Simulation summary

Si(111) surface with all other surface sites capped by H, reaction SiH3CH3(g) → SiH3* + CH3* (dissociative adsorption) at two neighbouring top atoms (bare Si and bare Si), 1.15 nm² cell; HSE06-D3(BJ)//r²SCAN+rVV10 (remark: not checked against measurements); ΔE_ads before reaction (negative if bound): -0.42 eV; E_rxn (product vs. separated reactants): -2.71 eV
supported Ir5 cluster on CH3-modified SiO2(101) (α-cristobalite phase, Si-CH3 density 4.9 nm⁻²), unreacted with the surface; r²SCAN+rVV10 (remark: this method missed its lab check; rests on an intact structure that is metastable against reacting with the surface; the flat form isn't level); energy of the heaped or upright form less the flat-lying form: -1.14 eV
wurtzite zinc(II) oxide, V_Zn center, net spin 3 μB at charge +1 and 2 μB at charge 0; HISS (remark: this method missed its lab check); trap level Et − Ev (1+/0): 0.87 eV; donor ionization energy (1+/0): 2.59 eV
Ru atom inserted into amorphous Si4O5N2, charge 0, mean over cells' lowest sites; r2SCAN (remark: a learned potential made the glass); Bader charge on the Ru atom: 0.16 e; total spin magnetic moment: 2 μ_B
reaction Rh(acac)(CO)2* → Rh(CH3C(O)CHC(CH2)O)(CO)2* + H* on Rh(111) precovered with 10.2 H per nm², 1.57 nm² cell, acac: acetylacetonate; optB88-vdW//rev-vdW-DF2 (remark: the same calculation in rev-vdW-DF2 missed its lab check on clean surfaces' barriers); activation energy from the adsorbed reactant: 0.56 eV; TS energy vs. gas-phase reactant: -2.40 eV; difference in gas-referenced transition-state energy between the covered and clean surfaces (covered − clean): 0.44 eV
reaction Mo(CH2CHCH2)Cp(CO)2* → Mo(CH2CCH2)Cp(CO)2* + H* on Mo(321); r²SCAN+rVV10//rev-vdW-DF2 (remark: this method puts whole depositions too far uphill); energy change of the surface reaction, each species adsorbed on its own: -0.65 eV
dissociation of POBr2 into POBr and Br in the gas phase; r²SCAN-D4//ωB97X-D3(BJ) (remark: not checked against measurements); bond dissociation energy D_0: 1.43 eV
amorphous InGaZnO4 cooled from the melt at 3 K/ps, O atom (bonded to 1 In, 1 Ga and 2 Zn; 3.69 Å from the defect) at interstitial H (charge -1; as H on metal; nearest metals Zn at 1.8 Å, In at 2.0 Å, Zn at 2.1 Å, Ga at 3.1 Å and Ga at 3.4 Å); LAK on r²SCAN geometries (remark: such values missed their lab check; a learned potential made the glass; usually not the lowest form at this charge; includes a lasting rearrangement of the glass); ¹⁷O quadrupole coupling C_Q (eQV_zz/h): -2.21 MHz
the gas-phase reaction GeCl3(NHEt) → GeHCl3 + HN=CHMe; CCSD(T)//PBE0-D3(BJ) (remark: not checked against measurements); ΔH_298K for the reaction: 112.0 kJ mol⁻¹
pristine RuAl(110), surface Ru atom (bonded to 6 Al and 4 Ru, and to F of the adsorbate; 0.1 Å above the adsorbate-free surface's top heavy atom) beside reacted SiMe3F (split into C2H6FSi (on Ru) and CH3 (on Ru)), coverage 1.00 per nm²; r²SCAN ΔSCF on r²SCAN+rVV10 geometries (remark: its lab check passed, but had no case like this; its calibration, in a metal, may not carry over; other products may be lower); Ru 3d5/2 core-level binding energy relative to EF (calibrated against one experimental peak): 278.72 eV
N on S's site in free-standing monolayer 1T-SnS2; rev-vdW-DF2 (remark: such values missed their lab check); acceptor ionization energy (0/1-): 0.93 eV; trap depth Ec − Et (0/1-): 0.56 eV; ε(0/-1) vs. vacuum: -6.02 eV
Cu3Ti-type SnCu3, with the a axis shorter than b; HSE06 (remark: not checked against measurements); Sharvin conductance per unit area through the (111) plane: 0.760 ×10¹⁵ S/m²; ⟨G/A⟩ in the ballistic limit, averaged over all plane normals: 0.753 ×10¹⁵ S/m²